Compound & Space group & Method & Bulk modulus B [GPa] \\
\hline
SrPbC4N4S4 & C2 & SevenNet-l3i5 (machine-learned potential) & 22 \\
tetragonal LaYRu2Si2 & P4mm, tetragonal & PBEsol & 92 \\